tetragonal ScLuSb [I4/mmm] by PET-OMat-S (machine-learned potential) → E_f -0.75 eV/atom
monoclinic lithium orthovanadate (Li3VO4) [P2/c], -2% [010] uniaxial strain by DFT (PBEsol) → directionally averaged hole effective mass (harmonic mean) 1.391 mₑ, E(ε) − E(0) 2.128 meV atom⁻¹, σ (uniaxial, tension positive) -3.693 GPa